DFT results

Crystal & Space group & Case & Method & Remark & Result \\
\hline
HfCO4 & P-1 & - & r2SCAN+rVV10 & - & calculated E$_{g}$^dir 4.60 eV \\
lanthanum bismuth sulfide (La$_{2}$BiS$_{5}$) & P2$_{1}$, No. 4 & - & r2SCAN+rVV10 & - & ΔH$_{f}$ -1.71 eV per atom \\
Nb2N3 & Pnma & - & r2SCAN+DMFT at 600 K with a fixed double counting & - & magnetic-ion character at the poorer band edge in DMFT, set to 0 if gapless or if a wide band determines the gap 0.00 % \\
barium copper oxide (Ba$_{2}$Cu$_{5}$O$_{10}$) & P2/m, No. 10 & - & r2SCAN & - & rigidity modulus 17 GPa; E-modulus 46 GPa \\
Mg$_{4}$Co$_{8}$Si$_{16}$O$_{39}$(CN)F$_{9}$ & P1, No. 1 & - & r2SCAN+U+rVV10 & the magnetic order is undecided & net magnetization 0.31 Bohr magnetons per atom \\
SrTi3Au5 & P21/m & - & r2SCAN & - & largest atomic magnetic moment 0.96 μB; magnetisation μ$_{0M}$ 0.00 T; absolute DOS spin polarization at E$_{F}$ 0.00 %; energy change from FM to the most stable non-FM ordering -10 meV per magnetic atom \\
(100) BiMnSiO$_{5}$ surface & C2/c, No. 15 & - & r2SCAN & - & surface energy per unit area 0.67 J/m² \\
barium lanthanum nickel arsenide (Ba$_{2}$La$_{2}$NiAs$_{4}$) & Ibam, No. 72 & - & r2SCAN & - & calculated E$_{gap}$ 0.00 eV \\
PdVF5 & P42/mnm & - & r2SCAN+U & - & net magnetization 0.00 Bohr magnetons per atom \\
hafnium titanium iron antimonide (Hf$_{3}$Ti$_{4}$Fe$_{16}$Sb) & P$\bar{4}$3m, No. 215 & double counting: fixed, bands: r2scan, kelvin: 600 & r2SCAN+DMFT at 600 K with a fixed double counting, paramagnetic & - & DMFT gap in the paramagnetic phase 0.0 eV; maximum persistent local moment μ$_{loc}$ (one Cartesian component, paramagnetic DMFT) 0.89 μB; largest equal-time local moment along one axis in DMFT 1.97 μB \\
iron platinum silicide (FePtSi) & Pnma, No. 62 & (112)-oriented surface & r2SCAN & - & vacuum work function 4.83 eV \\
gold scandium tin sulfide (Au$_{2}$Sc$_{2}$SnS$_{4}$) & Cm, No. 8 & - & r2SCAN+rVV10 & - & net magnetization 0.00 Bohr magnetons per atom \\
NdCuO3 & R-3c & - & HSE06 & - & volume 11.1 Å^3/atom \\
calcium aluminum carbide (CaAlC$_{2}$) & C2/m, No. 12 & - & r2SCAN+rVV10 & - & mass per unit volume 2.45 g/cm³; energy relative to the most stable decomposition products 186 meV per atom; crystal binding energy relative to isolated atoms 5.48 eV per atom \\
Cs3SI & P4/nmm & - & r2SCAN & - & net magnetization 0.00 Bohr magnetons per atom \\
iridium vanadium oxide (IrV$_{2}$O$_{6}$) & Cmmm, No. 65 & - & r2SCAN & - & bulk modulus K 256 GPa \\
hafnium nickel arsenide (HfNi$_{4}$As$_{4}$) & Pm, No. 6 & - & r2SCAN+rVV10 & - & mass per unit volume 8.99 g/cm³; crystal binding energy relative to isolated atoms 4.75 eV per atom; density of states at the Fermi energy 0.471 per eV per atom \\
Cr4GaGeC2 & P-6m2 & - & r2SCAN & - & bulk modulus K 121 GPa \\
tin iridium oxide (SnIrO$_{4}$) & P2$_{1}$/c, No. 14 & - & r2SCAN+rVV10 & - & ΔH$_{f}$ -1.45 eV per atom \\
Rb3AsTeSeS2 & Pnma, #62 & (001) facet & r2SCAN & - & surface energy per unit area 0.19 J/m² \\
platinum telluride (PtTe) & P4$_{2}$/mmc, No. 131 & - & r2SCAN & - & ΔH$_{f}$ -0.31 eV per atom \\
lanthanum aluminum telluride (LaAl$_{3}$Te$_{6}$) & C2/c, No. 15 & - & r2SCAN+rVV10 & - & calculated E$_{gap}$ 1.47 eV \\
BaCuO$_{2}$ (barium cuprate) & P6/mmm, No. 191 & - & r2SCAN+U & - & stabilization energy of the most stable spin configuration found, collinear or not, relative to the trial's own configuration 6.3 meV per magnetic atom; energy gain of noncollinear order at fixed geometry 7.6 meV per magnetic atom; angle between the nearest non-collinear spins 120 degrees; E(lowest collinear) − E(noncollinear) 6.3 meV per magnetic atom; energy lowering from the most stable planar or collinear to a non-coplanar spin structure 0.0 meV per magnetic atom; stabilisation of the most favourable collinear or non-collinear magnetic structure with respect to FM 104 meV per magnetic atom \\
zinc scandium nitride (ZnScN) & P3, No. 143 & - & r2SCAN & - & ΔH$_{f}$ -1.35 eV per atom \\